DFT results

(2×1)-reconstructed Si(100) carrying one Cl on every dimer atom, etch step (*Ge)(*Si)SiCl2 + HCl(g) → (*Si)SiCl3 + *GeH (HCl breaking the Si-Ge back bond; once the site has reacted with 1 Cl2; Ge in place of one of the site's Si neighbours), lateral cell area of 1.18 nm² | r²SCAN+rVV10 (remark: this method missed its lab check on barriers; includes the strain of a crowded layer) | ΔE‡ relative to the adsorbed state: 1.39 eV | TS energy relative to separated reactants: 1.28 eV | transition-state energy relative to the final state, ETS − EFS: 2.22 eV | max_(i<j) (Ej − Ei) along the reaction path: 1.39 eV
α-cristobalite SiO2(101) surface with 4.9 single silanols/nm², etch step (*O)3SiH + HF(g) + H2O(g) → (*O)3SiF + H2(g) + H2O(g) (HF replacing H, with H2O as the proton's relay), periodic slab with a lateral area of 1.63 nm² | HSE06-D3(BJ)//r²SCAN+rVV10 (remark: r2SCAN+rVV10 missed its lab check on barriers) | intrinsic activation barrier (referenced to the adsorbed reactants): 1.43 eV | barrier height relative to the separated reactants: 0.14 eV | reverse barrier from the adsorbed products: 2.19 eV